DFT results

crystal, system, method, remark, result
O interstitial defect near the Al2O3–GaN(0001) interface, "3.8 Å into the amorphous Al2O3 from interface 1, the Ga face, (0001), of GaN against Al2O3, bonded to 2 Al + 1 Ga at charge 0, bonded to 2 Al + 1 Ga at charge -2, Fermi level at the VBM of GaN, against O2 molecules", HISS, one site in one model; includes a wider rearrangement of the stack; the defect moves or rebonds away from this site; not checked against measurements, "formation energy, charge state -2 3.11 eV"
CO-precovered Mo(321) (9.0 CO per nm²) with adsorbed CH2OH, supercell area of 1.11 nm², r²SCAN+rVV10//rev-vdW-DF2, "the same calculation in rev-vdW-DF2 missed its lab check on clean surfaces; the layer rearranges into a higher form than its reference, and a lower one may exist; the layer has a lower arrangement that the search missed; the search may have missed a lower arrangement of the layer", "ΔE_form with CH4, H2O and H2 gases as the energy reference 0.74 eV; change in adsorbate binding energy from the clean surface (positive = weakened, negative = strengthened) 0.50 eV"
CHC-precovered Rh(211) (3.7 CHC per nm²) with adsorbed C2, supercell area of 1.07 nm², optB88-vdW//rev-vdW-DF2, the same calculation in rev-vdW-DF2 missed its lab check on clean surfaces, "formation energy ΔEf with respect to gaseous CH4 and H2 3.70 eV; change in adsorbate binding energy from the clean surface (positive = weakened, negative = strengthened) 1.13 eV"
carbon interstitial close to the amorphous Al2O3/amorphous InGaZn4O7 interface, "5.7 Å into the amorphous InGaZn4O7 from interface 2, bonded to 3 O at charge +4, bonded to 1 In + 2 O at charge +2, Fermi level at the VBM of amorphous InGaZn4O7, against graphite", HSE06, one site in one model; includes a wider rearrangement of the stack; not converged with the cell's size; its depth differs with its charge; not checked against measurements, "formation energy, charge state +3 -3.13 eV"
CH3CH(CH2)NC(CH3)NCH(CH3)CH3* on Co/Si-terminated CoSi(100) with Si* preadsorbed at 15.4 nm⁻², supercell area of 1.56 nm², RPBE//rev-vdW-DF2, the same calculation in rev-vdW-DF2 missed its lab check on clean surfaces; the surface itself rearranges; the layer rearranges into a lower form than its reference; an adsorbed state may be short-lived; the layer is metastable, "ΔE_form with CH4, NH3 and H2 gases as the energy reference 8.24 eV; change in adsorbate binding energy from the clean surface (positive = weakened, negative = strengthened) -0.09 eV"
"SiI2N(CH3)2 adsorbate on Mo5Si3(110), Si-terminated", -, RPBE//rev-vdW-DF2, "the same calculation in rev-vdW-DF2 missed its lab check; some starts fell apart, so it may be short-lived", "formation energy relative to CH4(g), NH3(g), SiH4(g), HI(g) and H2(g) 0.73 eV"
HfCp(NH)Cl3 adsorbed on Hf/N-terminated HfN(100), -, rev-vdW-DF2, this method missed its lab check, "E_form (ref. Hf(s), CH4(g), HCl(g), NH3(g), H2(g)) -4.59 eV"
atomic N adsorbed on Ru(0001) precovered with 1.3 hfac per nm², "1.59 nm² cell, hfac: hexafluoroacetylacetonate", r²SCAN+rVV10//rev-vdW-DF2, the same calculation in rev-vdW-DF2 missed its lab check on clean surfaces, formation energy ΔEf with respect to gaseous NH3 and H2 -0.42 eV